Relaxed structures from a DFT study of these cases:
- an N vacancy with added 2 H near the interface of Si3N4 on Si(001)
- an N vacancy near the interface of Si3N4 on Si(001)

They can include metastable forms and reference structures, such as a clean host or a free molecule. Learned potentials proposed many of the starting structures, and made any amorphous part.

A periodic cell (H20N71Si163, charge -1), relaxed in r2SCAN:
254
Lattice="11.5491 0 0 0 11.5491 0 0.5542 0.4135 28.1478" pbc="T T T"
N 6.844 3.538 0.002
N 11.378 5.037 0.067
Si 6.589 8.958 0.07
N 6.568 10.647 0.124
H 0.101 5.989 0.284
N 4.026 3.957 0.452
N 4.165 0.244 0.572
Si 9.719 0.462 0.818
Si 9.912 4.551 0.966
Si 9.731 8.467 0.979
Si 2.462 3.485 1.133
Si 5.632 3.806 1.202
Si 2.548 11.541 1.23
Si 2.815 7.735 1.317
Si 5.649 11.422 1.421
Si 5.211 7.83 1.539
Si 9.965 2.375 2.224
Si 2.117 5.675 2.338
Si 9.76 6.38 2.369
Si 5.881 5.803 2.508
Si 9.631 10.203 2.489
Si 5.986 1.928 2.574
Si 2.16 9.648 2.561
Si 2.256 1.823 2.69
Si 5.713 9.673 2.926
Si 8.027 2.16 3.724
Si 0.174 6.042 3.697
Si 0.195 2.142 3.79
Si 7.866 6.04 3.771
Si 0.1 9.874 3.767
Si 3.956 5.766 3.883
Si 4.132 1.929 4.045
Si 7.82 9.837 3.951
Si 3.831 9.723 4.213
Si 0.178 4.097 5.116
Si 7.921 4.068 5.124
Si 0.161 7.909 5.14
Si 0.159 0.214 5.195
Si 7.883 0.26 5.223
Si 7.842 7.874 5.244
Si 4.034 3.918 5.303
Si 3.934 7.689 5.321
Si 3.992 0.113 5.483
Si 9.823 4.036 6.521
Si 9.802 7.836 6.549
Si 9.8 0.16 6.596
Si 2.053 4.006 6.576
Si 6.007 4.014 6.566
Si 2.005 7.817 6.621
Si 5.917 7.819 6.603
Si 2.003 0.178 6.691
Si 5.997 0.168 6.68
Si 9.805 2.124 7.916
Si 9.804 5.926 7.934
Si 9.794 9.745 7.936
Si 2.033 2.123 7.996
Si 5.964 2.123 7.982
Si 2.042 5.904 7.974
Si 5.954 5.911 7.966
Si 2.046 9.74 7.974
Si 5.954 9.737 7.972
Si 4 2.116 9.309
Si 7.902 2.116 9.316
Si 3.996 5.922 9.3
Si 7.88 5.918 9.312
Si 11.693 5.896 9.348
Si 3.994 9.738 9.303
Si 7.877 9.706 9.325
Si 11.675 2.111 9.36
Si 11.691 9.712 9.353
Si 3.991 11.688 10.605
Si 7.889 11.689 10.597
Si 11.69 11.681 10.642
Si 3.994 4.031 10.697
Si 7.879 4.031 10.716
Si 3.993 7.815 10.708
Si 7.867 7.791 10.737
Si 11.698 4.022 10.756
Si 11.701 7.785 10.752
Si 5.943 11.685 11.899
Si 5.921 4.037 12.045
Si 9.775 11.633 11.994
Si 2.075 11.708 11.974
Si 2.096 4.038 12.103
Si 9.781 4.03 12.111
Si 9.776 7.744 12.125
Si 2.087 7.791 12.125
Si 5.913 7.782 12.085
Si 5.886 2.038 13.257
Si 9.783 2.02 13.297
Si 2.045 9.805 13.347
Si 5.986 9.798 13.286
Si 2.099 2.062 13.364
Si 9.774 9.715 13.382
Si 5.89 5.879 13.547
Si 2.105 5.892 13.604
Si 9.792 5.876 13.615
Si 7.812 1.933 14.534
Si 4.041 9.918 14.558
Si 4.038 2.079 14.71
Si 11.695 2.051 14.652
Si 7.848 9.669 14.726
Si 11.687 9.747 14.749
Si 7.795 5.811 14.951
Si 11.742 5.888 15.025
Si 4.027 5.879 15.071
Si 7.787 3.674 16.044
Si 4.105 8.141 15.999
Si 7.838 11.653 15.976
Si 11.628 11.711 16.039
Si 4.026 11.731 16.076
Si 11.662 3.808 16.23
Si 7.776 7.816 16.236
Si 11.816 7.938 16.281
Si 4.052 3.732 16.396
H 9.676 9.79 17.129
Si 9.671 0.648 17.331
Si 9.669 3.096 17.274
Si 2.031 11.699 17.341
Si 9.751 8.301 17.401
Si 2.317 8.602 17.4
Si 5.992 11.616 17.407
Si 1.982 3.146 17.505
Si 5.869 8.43 17.514
Si 6.08 3.16 17.617
N 6.021 10.052 18.24
N 2.117 10.193 18.265
N 1.851 1.592 18.399
N 6.179 1.49 18.471
H 1.884 4.183 18.588
N 2.733 7.409 18.603
N 9.451 3.929 18.815
H 6.301 6.542 18.83
N 5.576 7.251 18.775
N 6.442 4.274 18.949
H 6.809 10.038 18.898
H 11.656 7.642 19.115
Si 10.683 5.169 19.205
Si 4.076 6.72 19.422
N 3.854 4.994 19.505
Si 10.039 11.322 19.517
N 11.174 10.013 19.627
Si 7.987 4.037 19.66
Si 1.434 7.397 19.707
Si 9.861 8.825 19.669
Si 1.303 10.186 19.812
H 10.335 1.988 19.873
Si 1.056 1.541 19.97
N 10.906 1.167 20.067
Si 6.316 1.651 20.216
Si 5.226 4.251 20.225
Si 2.342 4.508 20.348
N 8.827 10.245 20.252
N 1.492 5.958 20.504
N 1.093 3.164 20.581
N 4.999 2.649 20.734
N 7.692 2.602 20.657
N 1.783 8.806 20.663
H 4.088 10.466 20.818
N 1.695 11.604 20.787
N 8.254 5.068 21.047
N 9.257 7.838 21.005
H 6.231 8.73 20.957
H 0.632 5.801 21.087
N 10.793 5.144 21.208
N 4.003 7.177 21.165
N 5.871 0.505 21.518
N 5.658 5.127 21.649
H 6.466 5.73 21.586
Si 9.461 6.186 21.647
Si 8.394 9.288 21.64
Si 3.111 8.521 21.669
N 6.653 9.214 21.75
Si 11.331 3.57 21.796
N 3.945 10.208 21.806
Si 8.33 3.588 21.933
N 3.089 4.397 21.914
Si 4.869 1.794 22.217
N 9.864 2.811 22.229
Si 4.182 5.75 22.223
Si 5.757 10.543 22.336
Si 2.601 11.506 22.276
H 11.599 8.816 22.438
N 3.181 1.549 22.473
H 11.048 11.586 22.798
Si 2.486 3.113 22.868
N 11.354 8.036 23.038
N 0.791 3.091 23.127
N 2.518 8.223 23.166
N 8.982 9.565 23.271
N 9.266 6.466 23.401
N 8.075 3.809 23.642
N 8.258 0.966 23.817
N 5.466 2.067 23.837
Si 9.199 2.423 23.783
Si 9.851 8.101 23.824
N 2.118 10.861 23.848
N 10.912 11.544 23.806
N 4.195 5.997 23.934
Si 1.182 7.51 23.868
N 1.395 5.859 24.016
N 6.076 10.841 24.019
Si 9.249 11.103 24.186
N 3.042 3.54 24.419
Si 8.404 5.329 24.449
H 0.579 5.36 24.353
H 4.428 7.918 24.372
Si 6.631 0.925 24.45
Si 2.695 9.297 24.467
N 4.348 8.86 24.749
Si 12.002 2.801 24.77
Si 2.812 5.234 24.751
Si 0.797 11.58 24.793
N 7.04 6.284 24.87
N 10.308 2.536 25.003
Si 5.483 5.659 25.01
Si 4.455 2.82 25.082
Si 5.622 9.785 25.336
N 1.426 8.438 25.352
N 1.288 1.532 25.506
N 10.122 8.409 25.553
N 11.955 4.137 25.841
N 5.22 4.166 25.789
N 8.822 10.856 25.855
N 9.113 4.883 25.983
N 6.604 1.033 26.19
Si 10.321 3.735 26.197
N 11.9 10.728 26.151
N 3.93 1.739 26.309
N 7.009 8.846 26.265
Si 11.673 9.045 26.275
Si 6.785 7.078 26.427
Si 8.838 9.237 26.351
N 2.8 5.392 26.485
N 4.779 10.611 26.533
N 5.2 6.547 26.561
Si 2.302 1.744 26.924
Si 8.022 0.404 27.044
Si 5.055 0.667 27.009
Si 1.402 4.602 27.131
Si 4.429 5.102 27.07
H 4.127 10.047 27.063
H 10.294 3.242 27.572
Si 8.585 5.074 27.658
N 7.814 6.587 27.661
Si 12.005 11.091 27.837
N 9.057 1.342 27.902
N 2.051 3.208 27.903
H 2.995 8.333 28.03
N 11.616 9.258 28.032
N 2.043 11.906 27.975
H 7.741 2.985 28.108
H 8.403 7.311 28.061
N 8.862 9.01 28.058

A periodic cell (H20N71Si163, net moment 1 μB), relaxed in r2SCAN:
254
Lattice="11.5491 0 0 0 11.5491 0 0.5542 0.4135 28.1478" pbc="T T T"
N 6.841 3.534 0.009
N 11.379 5.042 0.067
Si 6.57 8.96 0.062
N 6.558 10.65 0.115
H 0.088 6.003 0.256
N 4.023 3.955 0.435
N 4.164 0.252 0.561
Si 9.713 0.471 0.808
Si 9.91 4.563 0.967
Si 9.721 8.472 0.983
Si 2.466 3.487 1.129
Si 5.623 3.809 1.197
Si 2.555 11.544 1.232
Si 2.818 7.74 1.325
Si 5.649 11.431 1.408
Si 5.213 7.839 1.549
Si 9.969 2.38 2.22
Si 2.126 5.678 2.34
Si 9.769 6.388 2.376
Si 5.885 5.809 2.506
Si 9.635 10.212 2.49
Si 5.992 1.933 2.571
Si 2.173 9.655 2.571
Si 2.272 1.829 2.694
Si 5.722 9.69 2.926
Si 8.037 2.167 3.725
Si 0.189 6.056 3.701
Si 0.209 2.153 3.787
Si 7.874 6.048 3.774
Si 0.11 9.887 3.768
Si 3.968 5.772 3.888
Si 7.829 9.85 3.958
Si 4.148 1.934 4.052
Si 3.847 9.736 4.22
Si 0.197 4.107 5.114
Si 7.939 4.077 5.123
Si 0.182 7.924 5.141
Si 0.181 0.226 5.194
Si 7.902 0.272 5.229
Si 7.861 7.884 5.245
Si 4.056 3.926 5.304
Si 3.96 7.7 5.321
Si 4.015 0.123 5.493
Si 9.844 4.05 6.518
Si 9.826 0.175 6.598
Si 2.076 4.023 6.573
Si 6.03 4.024 6.566
Si 2.034 7.838 6.621
Si 5.941 7.833 6.608
Si 9.826 7.849 6.551
Si 2.026 0.196 6.695
Si 6.022 0.181 6.689
Si 9.834 2.14 7.92
Si 9.835 5.937 7.937
Si 9.833 9.758 7.943
Si 2.057 2.143 7.999
Si 5.993 2.138 7.988
Si 2.073 5.922 7.971
Si 5.984 5.921 7.966
Si 2.087 9.758 7.984
Si 5.99 9.751 7.984
Si 4.028 2.14 9.31
Si 7.933 2.133 9.318
Si 4.029 5.94 9.302
Si 7.912 5.926 9.309
Si 11.73 5.913 9.349
Si 7.921 9.724 9.332
Si 4.037 9.762 9.32
Si 11.705 2.133 9.364
Si 0.186 9.729 9.36
Si 4.038 0.171 10.616
Si 7.933 0.162 10.6
Si 11.737 11.703 10.643
Si 7.914 4.045 10.717
Si 4.027 4.051 10.702
Si 4.044 7.83 10.713
Si 7.913 7.799 10.725
Si 11.74 4.041 10.761
Si 11.75 7.799 10.756
Si 5.997 0.183 11.912
Si 2.12 0.185 11.982
Si 5.958 4.054 12.049
Si 9.825 11.658 11.992
Si 9.82 4.043 12.11
Si 2.138 4.051 12.119
Si 9.82 7.749 12.117
Si 2.142 7.804 12.132
Si 5.973 7.804 12.086
Si 9.856 2.042 13.31
Si 5.949 2.075 13.297
Si 2.097 9.824 13.344
Si 6.022 9.835 13.276
Si 2.166 2.078 13.391
Si 9.798 9.726 13.357
Si 5.949 5.897 13.544
Si 2.18 5.907 13.618
Si 9.842 5.884 13.616
Si 7.897 1.994 14.561
Si 4.092 9.952 14.565
Si 11.768 2.038 14.683
Si 7.884 9.721 14.717
Si 11.706 9.75 14.703
Si 4.096 2.097 14.754
Si 7.855 5.825 14.953
Si 11.801 5.882 15.019
Si 4.107 5.894 15.081
Si 4.159 8.163 15.983
Si 7.889 11.704 15.98
Si 11.65 11.68 16.03
Si 7.952 3.715 16.113
Si 4.031 11.738 16.115
Si 11.826 3.797 16.249
Si 7.787 7.848 16.198
Si 11.839 7.947 16.232
Si 4.113 3.756 16.443
H 9.665 9.827 17.126
Si 9.754 8.342 17.346
Si 9.727 0.687 17.355
Si 2.095 2.821 17.422
Si 9.868 3.171 17.381
Si 2.356 8.582 17.369
Si 2.01 11.604 17.373
Si 6.029 11.65 17.4
Si 5.905 8.47 17.524
Si 6.196 3.196 17.619
N 6.079 10.089 18.23
N 2.083 10.098 18.287
N 1.729 1.397 18.481
N 6.248 1.523 18.461
N 2.82 7.4 18.546
H 2.398 3.571 18.768
N 5.64 7.316 18.818
H 11.778 7.741 18.801
N 9.746 4.034 18.947
N 6.583 4.316 18.949
H 6.383 6.627 18.89
H 6.855 10.075 18.904
H 10.321 6.416 19.253
Si 4.127 6.716 19.383
N 3.923 5.011 19.452
Si 1.409 7.228 19.486
Si 9.981 11.257 19.523
N 1.111 5.542 19.563
N 11.107 9.937 19.601
Si 8.15 4.084 19.669
Si 10.954 5.165 19.707
Si 9.786 8.78 19.659
Si 1.232 10.043 19.821
Si 0.931 1.411 20.033
Si 2.279 4.365 20.117
N 10.793 1.036 20.229
Si 6.368 1.675 20.203
H 10.206 1.862 20.17
Si 5.297 4.284 20.182
N 8.751 10.187 20.221
N 7.768 2.62 20.627
N 0.942 3.064 20.581
N 1.664 8.586 20.612
N 5.059 2.683 20.721
H 4.041 10.443 20.771
N 1.604 11.457 20.83
H 6.232 8.732 20.919
N 9.249 7.822 21.043
N 8.322 5.084 21.089
N 3.889 7.115 21.117
N 10.884 5.182 21.446
N 5.869 0.492 21.476
Si 3.021 8.464 21.625
N 5.631 5.128 21.651
H 6.404 5.779 21.666
N 6.625 9.18 21.749
Si 8.365 9.265 21.656
N 2.906 4.44 21.771
Si 9.486 6.205 21.763
N 3.901 10.169 21.755
Si 11.332 3.535 21.881
Si 8.333 3.593 21.958
Si 4.862 1.779 22.169
Si 4.1 5.706 22.158
N 9.85 2.807 22.276
Si 5.73 10.524 22.302
Si 2.579 11.467 22.259
N 3.16 1.536 22.368
H 11.555 8.732 22.369
Si 2.45 3.101 22.787
H 11.039 11.602 22.808
N 11.323 8.042 23.071
N 0.785 3.029 23.165
N 2.478 8.234 23.151
N 8.957 9.569 23.282
N 9.241 6.487 23.472
N 8.049 3.81 23.664
N 8.242 0.957 23.817
N 5.441 2.034 23.803
Si 9.172 2.419 23.815
N 10.908 11.541 23.817
N 4.151 5.978 23.877
Si 1.158 7.507 23.875
Si 9.833 8.121 23.861
N 2.133 10.869 23.863
N 1.373 5.853 24.005
N 6.053 10.825 23.99
Si 9.243 11.105 24.191
N 3.066 3.534 24.314
H 0.544 5.341 24.27
H 4.418 7.918 24.332
Si 6.609 0.905 24.429
Si 8.371 5.329 24.479
Si 2.685 9.292 24.461
Si 2.787 5.208 24.715
N 4.333 8.845 24.739
Si 11.979 2.774 24.8
Si 0.801 11.574 24.798
N 7.003 6.285 24.862
N 10.282 2.521 25.036
Si 4.444 2.81 25.038
Si 5.441 5.664 24.968
Si 5.601 9.781 25.319
N 1.421 8.43 25.358
N 1.283 1.524 25.53
N 10.116 8.417 25.578
N 5.205 4.161 25.747
N 11.939 4.125 25.848
N 8.815 10.857 25.862
N 9.094 4.884 26.001
N 6.589 1.026 26.17
Si 10.304 3.737 26.213
N 11.906 10.724 26.157
N 3.918 1.755 26.297
N 6.992 8.846 26.27
Si 11.672 9.045 26.285
Si 6.746 7.073 26.417
Si 8.827 9.241 26.365
N 2.789 5.346 26.452
N 5.158 6.543 26.534
N 4.758 10.616 26.513
Si 2.299 1.744 26.936
Si 8.008 0.408 27.035
Si 5.041 0.672 26.99
Si 4.42 5.08 27.04
H 4.102 10.055 27.042
Si 1.391 4.594 27.128
H 10.283 3.265 27.596
Si 8.568 5.084 27.669
N 7.771 6.584 27.66
Si 12.003 11.094 27.839
N 9.038 1.347 27.906
N 2.038 3.207 27.921
H 2.999 8.337 28.039
N 11.609 9.263 28.043
N 2.042 11.907 27.989
H 7.746 2.982 28.119
H 8.358 7.316 28.053
N 8.846 9.004 28.07

A periodic cell (H20N71Si163, charge -1), relaxed in r2SCAN:
254
Lattice="11.5491 0 0 0 11.5491 0 0.5542 0.4135 28.1478" pbc="T T T"
N 6.834 3.547 0.017
N 11.376 5.05 0.092
Si 6.574 8.973 0.053
N 6.558 10.662 0.13
H 0.053 6.025 0.25
N 4.01 3.967 0.462
N 4.153 0.269 0.577
Si 9.709 0.479 0.809
Si 9.901 4.562 0.966
Si 9.721 8.489 0.974
Si 2.449 3.491 1.135
Si 5.616 3.816 1.202
Si 2.539 11.554 1.227
Si 2.807 7.738 1.317
Si 5.638 11.434 1.414
Si 5.206 7.845 1.537
Si 9.958 2.381 2.221
Si 2.106 5.676 2.334
Si 9.753 6.391 2.368
Si 5.87 5.815 2.502
Si 9.626 10.215 2.491
Si 5.98 1.933 2.572
Si 2.156 9.654 2.557
Si 2.252 1.828 2.695
Si 5.703 9.686 2.925
Si 8.024 2.159 3.721
Si 0.167 6.046 3.692
Si 0.19 2.142 3.789
Si 7.86 6.042 3.765
Si 0.095 9.876 3.763
Si 3.949 5.765 3.878
Si 7.813 9.839 3.949
Si 4.131 1.926 4.048
Si 3.824 9.726 4.212
Si 0.175 4.098 5.108
Si 7.919 4.069 5.114
Si 0.157 7.909 5.131
Si 0.158 0.212 5.191
Si 7.881 0.259 5.22
Si 7.838 7.872 5.235
Si 4.033 3.918 5.295
Si 3.933 7.687 5.309
Si 3.991 0.112 5.485
Si 9.82 4.033 6.511
Si 9.8 7.829 6.54
Si 9.8 0.154 6.592
Si 2.053 4.004 6.564
Si 6.008 4.008 6.553
Si 2.005 7.813 6.606
Si 5.915 7.812 6.591
Si 2.003 0.176 6.688
Si 5.999 0.16 6.676
Si 9.808 2.12 7.91
Si 9.807 5.918 7.929
Si 9.799 9.733 7.934
Si 2.031 2.122 7.989
Si 5.968 2.119 7.97
Si 2.043 5.899 7.962
Si 5.957 5.903 7.953
Si 2.05 9.73 7.963
Si 5.958 9.724 7.965
Si 4.006 2.11 9.293
Si 7.902 2.107 9.303
Si 4.001 5.911 9.284
Si 7.881 5.904 9.301
Si 11.699 5.886 9.34
Si 3.999 9.721 9.29
Si 7.881 9.688 9.318
Si 11.701 9.697 9.344
Si 11.677 2.104 9.353
Si 4 11.673 10.576
Si 7.893 11.677 10.572
Si 11.702 11.668 10.624
Si 3.999 4.021 10.682
Si 7.876 4.019 10.703
Si 11.704 4.011 10.749
Si 4.009 7.798 10.694
Si 7.875 7.769 10.726
Si 11.714 7.77 10.746
Si 2.094 11.69 11.949
Si 5.949 11.66 11.872
Si 5.921 4.018 12.044
Si 9.78 11.613 11.962
Si 2.109 4.016 12.095
Si 9.779 4.011 12.096
Si 9.787 7.727 12.115
Si 2.11 7.772 12.113
Si 5.925 7.762 12.081
Si 5.875 2.002 13.234
Si 9.773 1.994 13.27
Si 2.086 9.792 13.323
Si 6.014 9.783 13.275
Si 2.106 2.033 13.35
Si 9.783 9.704 13.359
Si 2.132 5.868 13.592
Si 5.907 5.861 13.554
Si 9.793 5.853 13.603
Si 7.796 1.88 14.499
Si 11.686 1.992 14.612
Si 4.081 9.906 14.55
Si 4.041 2.041 14.707
Si 7.876 9.636 14.73
Si 11.712 9.733 14.685
Si 7.815 5.779 14.956
Si 11.761 5.851 14.987
Si 4.041 5.877 15.074
Si 7.782 3.612 16.002
Si 4.179 8.15 16.01
Si 7.867 11.62 15.968
Si 11.613 11.672 16.013
Si 4.036 11.698 16.099
Si 11.637 3.74 16.166
Si 11.856 7.928 16.189
Si 7.865 7.782 16.253
Si 4.045 3.697 16.392
Si 9.649 2.973 17.227
H 9.698 9.724 17.267
Si 1.997 11.691 17.338
Si 9.692 0.525 17.377
Si 9.849 8.24 17.438
Si 2.355 8.626 17.376
Si 6.03 11.599 17.419
Si 1.96 3.121 17.473
Si 5.96 8.411 17.542
Si 6.093 3.129 17.627
N 6.088 10.038 18.244
N 2.006 10.194 18.253
N 1.827 1.588 18.379
N 6.201 1.475 18.479
H 1.869 4.17 18.523
H 0.643 7.973 18.536
N 2.968 7.54 18.58
N 9.35 3.828 18.696
N 5.704 7.241 18.821
N 6.433 4.263 18.934
H 10.075 4.623 18.86
H 6.47 6.588 18.932
H 6.833 10.059 18.956
Si 4.18 6.724 19.421
N 3.864 4.999 19.486
Si 7.989 4.04 19.638
Si 1.578 7.48 19.581
Si 9.952 11.178 19.666
Si 10.393 8.164 19.765
N 11.087 9.855 19.796
Si 1.222 10.17 19.841
H 10.281 1.879 19.87
Si 11.194 5.849 19.883
N 10.896 1.082 20.028
Si 1.001 1.539 19.957
N 1.366 5.9 20.014
Si 6.339 1.635 20.242
Si 5.224 4.236 20.208
Si 2.305 4.527 20.273
N 1.042 3.184 20.558
N 1.822 8.803 20.646
N 8.624 10.694 20.551
N 4.988 2.642 20.722
N 7.666 2.646 20.677
H 4.086 10.484 20.826
N 1.668 11.601 20.782
N 8.317 5.09 21.015
H 6.219 8.675 21.029
N 9.195 7.891 21.054
N 3.967 7.166 21.162
N 5.85 0.516 21.537
N 5.634 5.118 21.642
N 10.878 5.304 21.557
H 6.451 5.714 21.608
Si 8.395 9.413 21.601
Si 3.12 8.542 21.677
Si 11.32 3.63 21.825
Si 9.4 6.258 21.768
N 6.639 9.201 21.792
N 3.938 10.226 21.813
Si 8.345 3.619 21.92
N 2.979 4.484 21.879
Si 4.85 1.799 22.211
N 9.866 2.827 22.216
Si 4.158 5.757 22.218
Si 5.766 10.546 22.339
Si 2.582 11.523 22.265
H 11.535 8.783 22.379
N 3.155 1.577 22.451
Si 2.461 3.141 22.834
H 11.024 11.606 22.8
N 0.78 3.12 23.138
N 11.323 8.09 23.084
N 2.499 8.27 23.166
N 8.949 9.599 23.309
N 9.18 6.545 23.48
N 8.085 3.857 23.632
H 0.688 5.31 23.622
N 8.243 1.006 23.839
N 5.443 2.085 23.837
Si 9.193 2.453 23.774
Si 9.809 8.163 23.849
N 10.895 11.586 23.811
N 4.18 6.008 23.933
Si 1.159 7.551 23.873
N 2.109 10.896 23.854
N 1.381 5.909 24.037
N 6.066 10.867 24.031
Si 9.228 11.129 24.179
N 3.037 3.565 24.382
H 4.417 7.949 24.37
Si 6.617 0.952 24.451
Si 8.377 5.36 24.48
Si 2.685 9.33 24.47
Si 2.779 5.248 24.744
Si 11.989 2.832 24.778
N 4.335 8.882 24.765
Si 0.78 11.608 24.788
N 7.005 6.291 24.913
N 10.294 2.571 25.003
Si 5.449 5.68 25.024
Si 4.434 2.841 25.072
Si 5.608 9.813 25.337
N 1.431 8.455 25.367
N 1.27 1.557 25.517
N 10.118 8.435 25.584
N 5.193 4.182 25.8
N 11.946 4.151 25.859
N 8.81 10.888 25.87
N 9.092 4.904 26.007
N 6.586 1.062 26.199
Si 10.313 3.767 26.197
N 11.896 10.749 26.151
N 3.908 1.766 26.312
N 6.996 8.865 26.293
Si 11.667 9.065 26.274
Si 8.834 9.269 26.359
N 2.781 5.403 26.483
Si 6.757 7.091 26.451
N 4.771 10.635 26.545
N 5.168 6.567 26.59
Si 2.282 1.767 26.926
Si 8.005 0.427 27.043
Si 5.038 0.695 27.004
Si 1.384 4.621 27.132
Si 4.405 5.114 27.076
H 4.1 10.075 27.055
H 10.272 3.275 27.576
Si 8.566 5.091 27.669
N 7.784 6.6 27.695
Si 11.994 11.109 27.83
N 9.027 1.365 27.926
N 2.035 3.229 27.921
H 2.985 8.331 28.032
N 11.612 9.283 28.04
N 2.027 11.928 27.985
H 7.732 2.994 28.114
H 8.39 7.326 28.066
N 8.85 9.027 28.07
